DFT results

With DFT-PBEsol, we obtain for CrFeAs (#129) (remark: doubtful) an a-axis lattice constant of 3.577 angstrom, a lattice constant c of 5.873 angstrom, a crystal density of 8.078 g cm⁻³, an average distance from each atom to its closest neighbor of 2.385 angstrom and a shortest interatomic contact of 2.379 angstrom. With revPBE, we obtain for N substituting for O (next to 1 W) in WMoO6 (P4mm) (16.7% N) a net spin magnetic moment per cell of 1 μ_B and a largest atomic spin magnetic moment of 0.548 μ_B. Calculations on ordered Sn$_{0.375}$Si$_{0.125}$Ge$_{0.5}$ (#215) with DFT (LDA) yield an atomic volume of 25.4 Å³/atom. Calculations on the (010) surface of LaLuO3 (P21/m) (7.5 Å film) with DFT-PBE yield an ionisation energy of 4.35 eV. With DFT-PBEsol, we obtain for MgZnSSe (#156) a calculated direct gap E$_{g}$,dir of 1.842 eV. With DFT-PBE, we obtain for beta-FeB (#62) a total magnetic moment per atom of 0.60 Bohr magnetons per atom. In the lab, it shows a saturation moment per atom of 0.56 μB (extrapolated to 0 K). Calculations on the (11-20) surface of Cd2SSe (R3m) (6.3 Å film) with GLLB-SC yield a calculated direct gap E$_{g}$,dir of 3.031 eV. With r2SCAN+rVV10, we obtain for a sheet of BiSbSeTe$_{2}$ (#160) (2-layer-thick film) (remark: doubtful) an ionisation energy of 5.13 eV. With PBE+D3(BJ), we obtain for BiTaSe$_{4}$ (#187) (biaxially strained by -1.5% in the (0001) plane) an a-axis lattice constant of 3.503 angstrom and a lattice constant c of 13.29 angstrom. With PBE+D4, we obtain for the (100) facet of CaMgH$_{4}$ (#11) (film 11.5 angstroms in thickness) an EA of 3.21 eV. With DFT-PBEsol, we obtain for YSc2GaAlN5 (Cm) a mean interatomic distance between yttrium and its 6 nearest neighbouring atoms of 2.322 angstrom and a mean interatomic distance between scandium and its 6 nearest neighbouring atoms of 2.242 angstrom. With DFT-PBE, we obtain for a neutral Ga vacancy defect in GaNbC$_{2}$ (#186) (32 atoms per supercell) an average outward displacement of the defect's nearest neighbors of 0.317 angstrom and a maximum host-atom displacement of 0.663 angstrom. Calculations on the (10$\bar{1}$0) facet of CoNi$_{2}$Si$_{6}$ (#164) (film 13.1 angstroms in thickness) with vdW-DF (remark: doubtful) yield a density of states within about 0.2 eV of the Fermi energy of 0.279 states/eV per atom. Calculations on a neutral Ga-on-Se antisite (site 1 of 2) in InGa$_{3}$Se$_{2}$S$_{2}$ (#156) (32-atom simulation cell, with respect to the elemental phases) with DFT (LDA) (remark: doubtful: it includes the strain energy of another functional's geometry) yield a defect formation energy of 2.84 eV. Calculations on PdNiSi2 (P21/m) with DFT-PBE yield a density of states within about 0.4 eV of the Fermi energy of 0.325 states/eV per atom. With DFT-PBEsol, we obtain for a neutral As vacancy defect (site 6 of 6) in ordered Ga$_{0.875}$Al$_{0.125}$As (#6) (32-atom simulation cell, with respect to the elemental phases) a defect formation energy of 3.16 eV.